Simulation summary

We ran DD-PBE0 on HSE06 geometries on a native oxygen interstitial in C-type Y2O3 (charge +1, spin 1/2, about C1 symmetry, nucleus: O with 1 O at 1.32 Å and 3 Y at 2.31 to 2.60 Å, 1.32 Å from the atom with the most spin) (remark: the sign means little, as η is near 1) and found that its eQV_zz/h at the ¹⁷O nucleus is -14.9 MHz. We ran r2SCAN-D4//ωB97X-D3(BJ) on the reaction ZrF3(g) → ZrF2(g) + F(g) (remark: not checked against measurements; a ground state's spin is unsure) and found that its bond cleavage energy at 0 K is 6.91 eV. When an interstitial carbon atom in m-HfO2 (charge +1, spin 1/2, about C1 symmetry, nucleus: Hf with 7 O at 2.05 to 2.34 Å and 1 C at 2.32 Å, 2.32 Å from the atom with the most spin) is calculated with DD-PBE0 on HSE06 geometries (remark: the isotropic part lacks core polarization), the ¹⁷⁷Hf isotropic hyperfine parameter a_iso is -17.7 MHz and the ¹⁷⁷Hf anisotropic hyperfine parameter b (A∥ = a + 2b) is -0.71 MHz. We ran scalar-relativistic Hartree-Fock on a two-atom system of uncharged Cl and Ba in free space (lowest state found, E(AB) − E(A) − E(B)) (remark: not checked against measurements) and found that its potential energy of interaction with the atoms 1.2 Å apart is 88.37 eV, its potential energy of interaction with the atoms 1.3 Å apart is 61.30 eV, its potential energy of interaction with the atoms 1.4 Å apart is 42.44 eV, its potential energy of interaction with the atoms 1.5 Å apart is 28.97 eV, its potential energy of interaction with the atoms 1.6 Å apart is 19.52 eV and its potential energy of interaction with the atoms 1.8 Å apart is 7.832 eV. We ran r2SCAN ΔSCF on r2SCAN+rVV10 geometries on a C atom (bonded to H, C and N; one of 2 alike) of intact adsorbed 1,3-dimethylimidazol-2-ylidene on Si0.5Ge0.5(100)-(2×1) with the dangling bond of every dimer atom saturated by one H (0.82 nm⁻² coverage) (remark: one random arrangement of the alloy; at best metastable, as a reacted form is lower; a bond of the surface opens; less sure, as electrons probably drifted into a level that the hole pulls down) and found that its C 1s core ionization energy (relative to the vacuum level of the surface with no adsorbate, calibrated using one experimental peak) is 291.66 eV. We ran PBE0-D3(BJ)//ωB97X-D3(BJ) on the gas-phase dissociative electron attachment e⁻ + Al(allyl)Me2 → Al(allyl)Me + CH3⁻ (remark: not checked against measurements) and found that its 0 K thermochemical threshold energy is 3.28 eV. We ran TASK on r2SCAN geometries on InAs (F-43m) at a substitutional Sn doping level of 5.6×10²⁰ cm⁻³ (In-site dopant fraction x = 3.12%) (neutral dopant repeated periodically, cell clamped at the dopant-free r2SCAN+rVV10 lattice, SO coupling ignored) (remark: the same calculation in HSE06 missed its lab check; the sampled k-points may miss some valleys) and found that its electron optical effective mass is 0.281 m_0 and its ħω_p is 1.65 eV. When Li-V co-doped wurtzite AlN with 16.7% Li and 16.7% V on the cation sites (stress-free, Al32Li8V8N48 SQS supercell, one configuration) is calculated with HSE06 hybrid DFT (remark: only r2SCAN+rVV10 found the lowest electronic state), the longitudinal sound velocity v33^D is 8.07 km s⁻¹.